Computed values

Within r2SCAN meta-GGA, sodium lanthanum titanate (space group No. 123) (under biaxial strain of +1% in the (100) plane) (remark: doubtful) is found to have a m_e* of 0.67 m₀.

Within r2SCAN meta-GGA, Ga4AlAsN6 (space group No. 146) is found to have a m_e* of 0.31 m₀.

Within TASK, Ge3Si3N8 (space group C2) is found to have a m_e* of 0.42 m₀.

Within optB88-vdW, TlGaF6 (space group No. 148) (under biaxial strain of -1.5% in the (0001) plane) is found to have a m_e* of 0.63 m₀.

Li2CuTaSe2S2 (space group Fmm2) was studied in r2SCAN meta-GGA, where its m_e* equals 0.59 m₀.

Within rVV10, C2P2Te3 (space group No. 62) (remark: doubtful: the gap is so narrow that the bands may be inverted) is found to have a m_e* of 0.39 m₀.

Within r2SCAN+D3(BJ), C14H12Cl6Si2 (space group P-1) (at 1.5 GPa) is found to have a m_e* of 1.87 m₀.

CZGS (space group No. 40) was studied in r2SCAN meta-GGA, where its m_e* equals 0.17 m₀.

Within LMBJ, ilmenite-type calcium tin oxide (+2.25% [0001]/[1-100] shear strain) is found to have a m_e* of 0.54 m₀.

SnGe4S3Te2 (space group No. 160) (under biaxial strain of +1.6% in the (0001) plane) was studied in DFT-LDA (remark: doubtful: the gap is so narrow that the bands may be inverted), where its m_e* equals 0.11 m₀.

LiCaLuF6 (space group No. 143) ([1-100] axis strained by +1.6%, remaining dimensions unchanged) was studied in SG4 (remark: doubtful: the differences between the cells may be largely numerical noise or rounding), where its m_e* equals 0.55 m₀.

Cd5Pb2Se7 (space group R3m) was studied in DFT (PBEsol), where its m_e* equals 0.17 m₀.

Within DFT-LDA, C6Cl4Se6Ru2 (space group C2/m) (at 2 GPa) is found to have a m_e* of 0.71 m₀.

Within GAM, Ba4Zr3O10 (space group I4/mmm) (at 4 GPa) is found to have a m_e* of 0.56 m₀.

Mo3SSe5 (space group No. 8) (under biaxial strain of -0.75% in the (001) plane) was studied in rev-vdW-DF2 (remark: doubtful), where its m_e* equals 0.59 m₀.

Li3AgI4 (space group Amm2) was studied in PBEsol+U, where its m_e* equals 0.28 m₀.

indium(III) phosphate (space group No. 180) was studied in HSE06 hybrid DFT, where its m_e* equals 0.50 m₀.

Within r2SCAN meta-GGA, Rb2TeCl4Br2 (space group I4/mmm) (+0.8% uniaxial strain along [110]) is found to have a m_e* of 0.53 m₀.

PbCd2SeTe2 (space group P3m1) (at 0.5 GPa) was studied in DFT-LDA (remark: doubtful: the result may owe much to the strain of another method's geometry), where its m_e* equals 0.15 m₀.

zinc(II) sulfide (space group No. 186) (+1.2% axial strain in the [11-20] direction) was studied in DFT (PBEsol), where its m_e* equals 0.17 m₀. When unstrained ZnS (phase not stated) is measured, the electron mass is 0.28 m_e (300 K).

Within HSE06 hybrid DFT, AgIn2AsS2 (space group No. 119) is found to have a m_e* of 0.10 m₀.

Within DFT (PBEsol), In2AlGaSe6 (space group No. 1) ([001] axis strained by +2.25%, remaining dimensions unchanged) is found to have a m_e* of 0.13 m₀.

Within HSE06 hybrid DFT, Li6PO5I (space group No. 216) (under biaxial strain of +2% in the (001) plane) is found to have a m_e* of 0.51 m₀.

Sc2AlGaN4 (space group Pm) (at 5 GPa) was studied in DFT (PBEsol), where its m_e* equals 0.63 m₀.